Computed values

At the DFT (r2SCAN) level, the magnesium cadmium selenide MgCd₂Se₃ (Cc) shows a theoretical density of 4.81 g cm⁻³, an E_hull (compound itself excluded from the hull) of 3 meV per atom and a cohesive energy of the solid of 2.90 eV atom⁻¹.
According to r2SCAN+rVV10, the silver telluride AgTe₂ (Pa3̄) has a theoretical density of 7.15 g cm⁻³, an E_hull (compound itself excluded from the hull) of 10 meV per atom, a cohesive energy of the solid of 2.76 eV atom⁻¹ and a density of states at the Fermi level of 0.59 per eV per atom.
According to DFT (r2SCAN), the nickel germanide Ni₅Ge (Cmme) has a theoretical density of 9.32 g cm⁻³, an E_hull (compound itself excluded from the hull) of 41 meV per atom, a cohesive energy of the solid of 4.65 eV atom⁻¹ and a density of states at the Fermi level of 0.95 per eV per atom.
According to DFT (r2SCAN), RbCu5S3 (Pmma) has a theoretical density of 5.11 g cm⁻³, an E_hull (compound itself excluded from the hull) of 18 meV per atom and a cohesive energy of the solid of 3.69 eV atom⁻¹.
According to DFT (r2SCAN), RhIrIn2 (Fm-3m) has a theoretical density of 13.11 g cm⁻³, a cohesive energy of the solid of 4.67 eV atom⁻¹ and a density of states at the Fermi level of 0.57 per eV per atom.
According to r2SCAN+rVV10, chalcopyrite zinc silicon diarsenide has a theoretical density of 4.75 g cm⁻³, an E_hull (compound itself excluded from the hull) of -111 meV per atom and a cohesive energy of the solid of 3.42 eV atom⁻¹. When it is measured, the density is 4.7 g/cm³ (chalcopyrite).
At the DFT (r2SCAN) level, Zr₂Al₃ intermetallic (Fdd2) shows a theoretical density of 4.70 g cm⁻³, an E_hull (compound itself excluded from the hull) of 8 meV per atom, a cohesive energy of the solid of 5.01 eV atom⁻¹ and a density of states at the Fermi level of 0.49 per eV per atom. Experiment gives it a density of 4.7 g/cm³ (X-ray density).
At the DFT (r2SCAN) level, the titanium molybdenum nitride TiMo₃N₄ (Pm3̄m) shows a theoretical density of 8.03 g cm⁻³, an E_hull (compound itself excluded from the hull) of 310 meV per atom and a density of states at the Fermi level of 0.55 per eV per atom.
According to DFT (r2SCAN), Lu₂CoGa₈ intermetallic (P4/mmm) has a theoretical density of 8.61 g cm⁻³, an E_hull (compound itself excluded from the hull) of -2 meV per atom, a cohesive energy of the solid of 3.74 eV atom⁻¹ and a density of states at the Fermi level of 0.35 per eV per atom.
At the DFT (r2SCAN) level, ScNbPd₂Sn₂ intermetallic (R3m) shows a theoretical density of 7.90 g cm⁻³, an E_hull (compound itself excluded from the hull) of 10 meV per atom and a cohesive energy of the solid of 4.86 eV atom⁻¹.
According to DFT (PBEsol), zircon-type thulium orthovanadate has a theoretical density of 6.20 g cm⁻³.
At the r2SCAN+U level, the manganese zirconium oxide MnZrO₃ (R3̄) shows a theoretical density of 5.23 g cm⁻³ and an E_hull (compound itself excluded from the hull) of 40 meV per atom.